Ti11MgO20 (space group Cm, no. 8); r2SCAN+U; me*[100] 1.8 m0; electron effective mass along the b axis 16 m0
Sr5N2S2 (space group C2/m, no. 12); r2SCAN+rVV10; me* (8° from [001]) 0.26 m0; electron effective mass along the b axis 0.35 m0; effective mass of conduction electrons along a direction inclined 8° to the reciprocal lattice vector a* 0.47 m0
rubidium cobalt trichloride (space group P63/mmc, no. 194); r2SCAN+U+rVV10; in-plane (ab) electron effective mass 26 m0
C20H20MnN6O10 (space group P-1); r2SCAN+rVV10; effective mass of conduction electrons along a direction inclined 6° to the reciprocal lattice vector a* 3.0 m0; effective electron mass at 11° to the b* axis 12 m0; me* (9° from [001]) 26 m0
C14H19NO5S (space group P21); r2SCAN+rVV10; electron effective mass along the b axis 4.8 m0; electron effective mass in a direction tilted 20 degrees from the perpendicular to the ab plane 23 m0; electron effective mass at 20° from the a axis 47 m0
C16H12O5S (space group P-1, no. 2); r2SCAN+rVV10; electron effective mass at 18° from [11−1] 8.4 m0; electron effective mass at 15° from [011] 29 m0
C7H8BrNO (space group P-1, no. 2); r2SCAN+rVV10; electron effective mass at 7° from the b axis 2.5 m0; effective mass of conduction electrons along a direction inclined 18° to the reciprocal lattice vector a* 4.0 m0; electron effective mass at 21° from [101] 4.2 m0
Bi2CeTl3Se6 (space group C2/m, no. 12); r2SCAN+rVV10; electron effective mass at 12° from [10−1] 0.15 m0; electron effective mass along the b axis 0.33 m0; electron effective mass at 16° from [101] 0.43 m0